Simulation summary

low-density amorphous InGaZnO₄ (5.53 g/cm³), In atom (bonded to 6 O at 2.08 to 2.35 Å), defect-free, quenched sample 3 / LAK on r2SCAN geometries (remark: such values missed their lab check, which had only other elements; a learned potential made the glass; the sign means little, as η is near 1) / nuclear quadrupole interaction constant C_Q(¹¹⁵In) -128 MHz
a-InGaZnO (In:Ga:Zn = 4:2:3), In atom (bonded to 5 O; to 6 O without the defect; 2.22 Å from the defect) at an O vacancy (charge 0; the missing O was bonded to 3 In; nearest metals In at 1.6 Å, In at 2.0 Å, In at 2.2 Å, Ga at 3.0 Å and Zn at 3.2 Å) / LAK on r2SCAN geometries (remark: such values missed their lab check, which had only other elements; a learned potential made the glass) / nuclear quadrupole interaction constant C_Q(¹¹⁵In) -289 MHz
amorphous In-Ga-Zn oxide (In:Ga:Zn = 5:1:6), In atom (bonded to 5 O; 3.77 Å from the defect) at interstitial H (charge -1; as a hydroxyl; nearest metals In at 2.5 Å, In at 2.6 Å, Zn at 2.6 Å, Zn at 2.7 Å and In at 2.9 Å) / r2SCAN (remark: such values missed their lab check, which had only other elements; a learned potential made the glass; it may ionize in a larger cell; metals trap two of the electrons, and in HSE06 such forms are almost never as stable as charge +1; includes a lasting rearrangement of the glass) / nuclear quadrupole interaction constant C_Q(¹¹⁵In) 264 MHz / η (EFG) 0.66
amorphous In-Ga mixed oxide with a molar In-to-Ga ratio of 3:1, In atom (neighbours O at 2.07, 2.14, 2.20, 2.21 and 2.27 Å; H at 1.83 Å; nearest metal In at 3.04 Å; 1.83 Å from the defect) at an O vacancy holding two H (charge 0; as two H on metals; the missing O was bonded to 3 In; nearest metals In at 1.9 Å, In at 2.1 Å, In at 2.1 Å, In at 3.7 Å and In at 3.7 Å) / r2SCAN (remark: such values missed their lab check, which had only other elements; a learned potential made the glass) / nuclear quadrupole interaction constant C_Q(¹¹⁵In) -211 MHz / η (EFG) 0.59
a-InGaZnO (In:Ga:Zn = 1:4:1), In atom (bonded to 6 O at 2.10 to 2.50 Å), defect-free, quenched sample 1 / LAK on r2SCAN geometries (remark: such values missed their lab check, which had only other elements; a learned potential made the glass) / nuclear quadrupole interaction constant C_Q(¹¹⁵In) -240 MHz
a-InGaZnO (In:Ga:Zn = 3:1:1), In atom (bonded to 6 O; 2.60 Å from the defect) at interstitial H (charge +1; as a hydroxyl; nearest metals In at 2.6 Å, Zn at 2.7 Å, In at 2.7 Å, Ga at 2.7 Å and In at 2.8 Å) / HSE06 on r2SCAN geometries (remark: such values missed their lab check, which had only other elements; a learned potential made the glass) / nuclear quadrupole interaction constant C_Q(¹¹⁵In) 243 MHz
amorphous In-Zn mixed oxide with a molar In-to-Zn ratio of 5:1, In atom (bonded to 6 O; 3.20 Å from the defect) at interstitial H (charge -1; as H on metal; nearest metals In at 2.0 Å, In at 2.0 Å, In at 2.7 Å, In at 3.1 Å and In at 3.2 Å) / HSE06 on r2SCAN geometries (remark: such values missed their lab check, which had only other elements; a learned potential made the glass; usually not the lowest form at this charge; includes a lasting rearrangement of the glass) / nuclear quadrupole interaction constant C_Q(¹¹⁵In) 249 MHz
a-InGaZnO (In:Ga:Zn = 3:2:1), In atom (with a share of the trapped electrons; neighbours O at 2.05, 2.10 and 2.24 Å; nearest metal Ga at 2.62 Å; 2.09 Å from the defect) at an O vacancy holding one H (charge -1; as H on metal; the missing O was bonded to 2 In, 1 Ga and 1 Zn; nearest metals Ga at 2.1 Å, In at 2.1 Å, Zn at 2.4 Å, In at 2.5 Å and In at 3.6 Å) / r2SCAN (remark: such values missed their lab check, which had only other elements; a learned potential made the glass; metals trap two of the electrons, and in HSE06 such forms are almost never as stable as charge +1; includes a lasting rearrangement of the glass) / nuclear quadrupole interaction constant C_Q(¹¹⁵In) -422 MHz / η (EFG) 0.71
amorphous In-Zn oxide (In:Zn = 1:3), In atom (bonded to 5 O; to 6 O without the defect; 2.57 Å from the defect) at interstitial H (charge -1; as a hydroxyl; nearest metals Zn at 2.2 Å, In at 2.4 Å, Zn at 2.5 Å, In at 2.6 Å and Zn at 2.6 Å) / r2SCAN (remark: such values missed their lab check, which had only other elements; a learned potential made the glass; it may ionize in a larger cell; metals trap two of the electrons, and in HSE06 such forms are almost never as stable as charge +1; includes a lasting rearrangement of the glass) / nuclear quadrupole interaction constant C_Q(¹¹⁵In) -167 MHz / η (EFG) 0.79
a-InGaZnO (In:Ga:Zn = 2:2:1), In atom (bonded to 7 O; to 6 O without the defect; 2.75 Å from the defect) at interstitial H (charge +1; as a hydroxyl; nearest metals In at 2.5 Å, In at 2.7 Å, In at 2.7 Å, In at 2.7 Å and Zn at 2.7 Å) / LAK on r2SCAN geometries (remark: such values missed their lab check, which had only other elements; a learned potential made the glass; includes a lasting rearrangement of the glass; the sign means little, as η is near 1) / nuclear quadrupole interaction constant C_Q(¹¹⁵In) 115 MHz
a-InGaZnO (In:Ga:Zn = 3:1:2), In atom (bonded to 5 O; 2.86 Å from the defect) at interstitial H (charge +1; as a hydroxyl; nearest metals Zn at 2.3 Å, Zn at 2.3 Å, In at 2.6 Å, In at 2.9 Å and In at 3.0 Å) / r2SCAN (remark: such values missed their lab check, which had only other elements; a learned potential made the glass) / nuclear quadrupole interaction constant C_Q(¹¹⁵In) -240 MHz / η (EFG) 0.89
a-InGaZnO (In:Ga:Zn = 1:2:1), In atom (bonded to 5 O; 2.56 Å from the defect) at interstitial H (charge +1; as a hydroxyl; nearest metals Ga at 2.4 Å, In at 2.6 Å, In at 2.7 Å, In at 2.9 Å and In at 3.0 Å) / HSE06 on r2SCAN geometries (remark: such values missed their lab check, which had only other elements; a learned potential made the glass) / nuclear quadrupole interaction constant C_Q(¹¹⁵In) -293 MHz
a-InGaZnO (In:Ga:Zn = 2:1:1), In atom (bonded to 5 O; to 6 O without the defect; 2.52 Å from the defect) at an O vacancy (charge +2; the missing O was bonded to 4 In; nearest metals In at 2.1 Å, In at 2.5 Å, In at 2.6 Å, In at 2.7 Å and Zn at 3.6 Å) / HSE06 on r2SCAN geometries (remark: such values missed their lab check, which had only other elements; a learned potential made the glass) / nuclear quadrupole interaction constant C_Q(¹¹⁵In) 339 MHz
amorphous In-Ga mixed oxide with a molar In-to-Ga ratio of 1:1, In atom (bonded to 6 O; 3.39 Å from the defect) at interstitial H (charge +1; as a hydroxyl; nearest metals In at 2.7 Å, In at 2.7 Å, In at 2.7 Å, Ga at 3.0 Å and In at 3.3 Å) / LAK on r2SCAN geometries (remark: such values missed their lab check, which had only other elements; a learned potential made the glass) / nuclear quadrupole interaction constant C_Q(¹¹⁵In) 210 MHz
a-InGaZnO (In:Ga:Zn = 1:1:2), In atom (bonded to 6 O at 2.09 to 2.27 Å), defect-free, quenched sample 1 / LAK on r2SCAN geometries (remark: such values missed their lab check, which had only other elements; a learned potential made the glass) / nuclear quadrupole interaction constant C_Q(¹¹⁵In) 209 MHz
amorphous In-Zn mixed oxide with a molar In-to-Zn ratio of 2:1, In atom (bonded to 5 O; 3.04 Å from the defect) at interstitial H (charge +1; as a hydroxyl; nearest metals In at 2.6 Å, In at 2.6 Å, Zn at 2.7 Å, Zn at 2.8 Å and Zn at 3.0 Å) / r2SCAN (remark: such values missed their lab check, which had only other elements; a learned potential made the glass; includes a lasting rearrangement of the glass) / nuclear quadrupole interaction constant C_Q(¹¹⁵In) -397 MHz / η (EFG) 0.52